r2SCAN meta-GGA run on AuCuMgZr (space group F-43m) finished: volume-normalized absorption cross section of a small nanosphere in water (400–700 nm) = 22 μm²/μm³, volume-normalized absorption cross section of a small nanosphere in water (700–1350 nm) = 6.2 μm²/μm³
r2SCAN meta-GGA run on AgAu2Cd2MgY3 (space group Amm2) finished: volume-normalized absorption cross section of a small nanosphere in water (400–700 nm) = 24 μm²/μm³, volume-normalized absorption cross section of a small nanosphere in water (700–1350 nm) = 6.2 μm²/μm³
r2SCAN meta-GGA run on Ag6Ge2Y (space group P4/mmm) finished: volume-normalized absorption cross section of a small nanosphere in water (400–700 nm) = 25 μm²/μm³, volume-normalized absorption cross section of a small nanosphere in water (700–1350 nm) = 4.5 μm²/μm³
r2SCAN meta-GGA run on BiP5 (space group P2_1/m) finished: volume-normalized absorption cross section of a small nanosphere in water (400–700 nm) = 8.6 μm²/μm³, volume-normalized absorption cross section of a small nanosphere in water (700–1350 nm) = 1.5 μm²/μm³
r2SCAN+rVV10 run on NaPaSe2 (space group R-3m) finished: volume-normalized absorption cross section of a small nanosphere in water (400–700 nm) = 8.9 μm²/μm³, volume-normalized absorption cross section of a small nanosphere in water (700–1350 nm) = 8.4 μm²/μm³
r2SCAN meta-GGA run on CuHfInIr (space group F-43m) finished: volume-normalized absorption cross section of a small nanosphere in water (400–700 nm) = 11 μm²/μm³, volume-normalized absorption cross section of a small nanosphere in water (700–1350 nm) = 7.0 μm²/μm³
r2SCAN meta-GGA run on ordered YPt2Ga0.5Al1.5 (space group P-4m2) finished: volume-normalized absorption cross section of a small nanosphere in water (400–700 nm) = 24 μm²/μm³, volume-normalized absorption cross section of a small nanosphere in water (700–1350 nm) = 5.1 μm²/μm³
r2SCAN meta-GGA run on Rh6ScZr (space group P6_3/mmc) finished: volume-normalized absorption cross section of a small nanosphere in water (400–700 nm) = 13 μm²/μm³, volume-normalized absorption cross section of a small nanosphere in water (700–1350 nm) = 3.1 μm²/μm³